First-principles data

r2SCAN+rVV10 predicts that a shorted capacitor of polar (Pca21) Hf0.5Zr0.5O2 (001) between Mo(110) electrodes (8 cation planes thick, ordered alloy, bcc Mo strained to fit the film, abrupt single-domain model, polarization counted from cubic fluorite, with Al in place of all the outermost cations and 1/2 O removed for each outermost cation at its top interface, polarized toward the top interface, at the interface that the polarization points away from) (remark: not checked against measurements) has an areal density of contacts between oxygen in the film and molybdenum in the electrode of 18.9 per nm², a d_min(O_film–Mo_electrode) of 2.07 Å, a mean separation of film O and electrode Mo atoms in contact across the interface of 2.19 Å, an areal density of contacts between zirconium in the film and molybdenum in the electrode of 13.9 per nm², a d_min(Zr_film–Mo_electrode) of 2.93 Å and a mean separation of film Zr and electrode Mo atoms in contact across the interface of 3.39 Å.